First-principles data

amorphous In-Ga-Zn-O (In:Ga:Zn = 1:1:4), Zn atom (bonded to 4 O; 3.48 Å from the defect) at interstitial H (charge -1; as H on metal; nearest metals Zn at 1.8 Å, Ga at 1.8 Å, Zn at 2.2 Å, Zn at 2.5 Å and Zn at 2.7 Å)
functional: LAK on r2SCAN geometries
remark: such values missed their lab check; a learned potential made the glass; usually not the lowest form at this charge; the sign means little, as η is near 1
C_Q(⁶⁷Zn): -13.1 MHz

amorphous Ga-Zn oxide (Ga:Zn = 1:2), Zn atom (bonded to 4 O at 1.92 to 2.21 Å), defect-free, quenched sample 3
functional: r2SCAN with semicore states
remark: such values missed their lab check; a learned potential made the glass
C_Q(⁶⁷Zn): 29.4 MHz